Calculated properties

## Rb11SbTe4 (I4/m, No. 87)
r2SCAN+rVV10 results
net magnetic moment μ: 0.00 μ_B/atom

## Li16Ca8Si7O28(O2)2 (I-42m, No. 121)
HSE results
net magnetic moment μ: 0.00 μ_B/atom

## Cu2Al2W3MoO16 (P1, No. 1)
HSE results
computed E_g: 1.83 eV

## In4AsP3 (P6_3mc, No. 186), interstitial hydrogen atom
r2SCAN+rVV10, against HSE06's band edges results
position of the defect's donor level below E_CBM: 0.22 eV
E_A − E_V: 0.98 eV
trap depth of the deepest defect level, relative to the nearest band edge: 0.22 eV
defect formation energy of interstitial hydrogen in the +1 charge state for E_F at the top of the valence band: 1.01 eV

## Ba5Si4O8Cl10 (P-3m1)
r²SCAN results
crystal density: 3.16 g/cm³
E_compound − E_competing phases: 36 meV per atom
cohesive energy of the solid: 5.34 eV/atom

## molybdenum sulfide (Mo3S8) (P3m1, No. 156), start: r²SCAN
G₀W₀@r2SCAN results
minimum direct G0W0 band gap (r2SCAN starting point): 1.99 eV
difference between the direct and fundamental band gaps (G0W0 from r2SCAN): 0.00 eV

## Tl2ZnSiS4 (I-4, No. 82)
r2SCAN+rVV10 results
crystal density: 5.47 g/cm³
E_compound − E_competing phases: 58 meV per atom
cohesive energy of the solid: 3.64 eV/atom

## titanium copper silicide (Ti3CuSi3) (Cmcm, No. 63)
r²SCAN results
V/N: 14.4 A^3/atom

## TlAl7Cr7SnSb8O48 (C2, No. 5)
r2SCAN+U results
crystal density: 5.87 g/cm³
E_compound − E_competing phases: 44 meV per atom

## Ta4Pt3Se6S8 (P-3, No. 147)
r²SCAN results
V/N: 21.8 A^3/atom

## intermetallic MgPt2Sn3 (P4_2/mcm, No. 132), (111) surface plane, slab: large
BEEF-vdW, on RPBE's structures results
E_ads(O) from BEEF-vdW: 0.21 eV
adsorption energy ΔE_ads of CO calculated with the BEEF-vdW functional: -0.74 eV
ΔE_O* − ΔE_CO* (BEEF-vdW): 0.95 eV

## LaB2C2 (P4/mbm, No. 127), (112) surface plane
r2SCAN+rVV10 results
E_vac − E_F: 2.26 eV

## Mg2Te3O8 (C2/c, No. 15)
r²SCAN results
static ε_r: 14.9

## intermetallic ZrAuZn (P6_3/mmc, No. 194), (11-24) surface plane
r²SCAN results
E_vac − E_F: 4.02 eV

## V5O9 (C2/c)
r²SCAN results
net magnetic moment μ: 0.50 μ_B/atom

## NiAs-type BaO (P6_3/mmc, No. 194)
the study of doping limits (r2SCAN, against HSE06's band edges) results
E_pin(p-type) − E_VBM: 0.21 eV
n-type Fermi-level limit below E_C: -0.38 eV